Q: What does r2SCAN give for cubic TbN (terbium nitride) (Fm3̄m) (at T = 300 K)?
A: The frequency below which heat is carried (50%) is 114 cm-1 and the frequency below which heat is carried (90%) is 324 cm-1.

Q: What does r2SCAN+rVV10 give for monoclinic SbOSe (C2) (at T = 300 K)?
A: The frequency below which heat is carried (50%) is 40 cm-1 and the frequency below which heat is carried (90%) is 163 cm-1.

Q: What does r2SCAN+rVV10 give for orthorhombic Gd₂BaTe₄ (Pnma) (at T = 300 K)?
A: The frequency below which heat is carried (50%) is 31 cm-1 and the frequency below which heat is carried (90%) is 81 cm-1.

Task: estimate the r2SCAN result for Ba2SrIrO6 (C2/m) (at 300 K).
Answer: frequency below which heat is carried (50%) 57 cm-1 and frequency below which heat is carried (90%) 244 cm-1

Task: estimate the r2SCAN+rVV10 result for rock salt strontium polonide (at T = 600 K).
Answer: frequency below which heat is carried (50%) 43 cm-1 and frequency below which heat is carried (90%) 65 cm-1

Task: estimate the r2SCAN result for rhombohedral InScY₂S₆ (R3) (at T = 300 K).
Answer: frequency below which heat is carried (50%) 42 cm-1 and frequency below which heat is carried (90%) 113 cm-1

Task: estimate the r2SCAN result for KY2CuS4 (Cmcm) (at 300 K).
Answer: frequency below which heat is carried (50%) 51 cm-1 and frequency below which heat is carried (90%) 114 cm-1

Q: What does r2SCAN+rVV10 give for 1T-titanium ditelluride (at T = 300 K)?
A: The frequency below which heat is carried (50%) is 52 cm-1 and the frequency below which heat is carried (90%) is 99 cm-1.

Task: estimate the r2SCAN+rVV10 result for orthorhombic MgCaBaSbAs (Cmc2₁) (at T = 600 K).
Answer: frequency below which heat is carried (50%) 40 cm-1 and frequency below which heat is carried (90%) 101 cm-1

Q: What does r2SCAN give for spodiosite-type Ca₂AsO₄Cl (at T = 600 K)?
A: The frequency below which heat is carried (50%) is 74 cm-1 and the frequency below which heat is carried (90%) is 284 cm-1.

Q: What does r2SCAN+U give for trigonal CrSmTeO₆ (P3̄1c) (at T = 300 K)?
A: The frequency below which heat is carried (50%) is 72 cm-1 and the frequency below which heat is carried (90%) is 266 cm-1.

Q: What does r2SCAN give for monoclinic TaInCa₂O₆ (P2₁/c) (at T = 600 K)?
A: The frequency below which heat is carried (50%) is 62 cm-1 and the frequency below which heat is carried (90%) is 255 cm-1.

Task: estimate the r2SCAN+U result for AlCrO3 (R-3) (at 300 K).
Answer: frequency below which heat is carried (50%) 124 cm-1 and frequency below which heat is carried (90%) 304 cm-1

Task: estimate the r2SCAN+rVV10 result for NdTeCl (P4/nmm) (at 600 K).
Answer: frequency below which heat is carried (50%) 68 cm-1 and frequency below which heat is carried (90%) 194 cm-1

Q: What does r2SCAN+rVV10 give for trigonal Mg₂BaSb₂ (P3̄m1) (at T = 600 K)?
A: The frequency below which heat is carried (50%) is 55 cm-1 and the frequency below which heat is carried (90%) is 90 cm-1.

Task: estimate the r2SCAN result for cubic Cr₄AlMnS₈ (F4̄3m) (at T = 600 K).
Answer: frequency below which heat is carried (50%) 55 cm-1 and frequency below which heat is carried (90%) 164 cm-1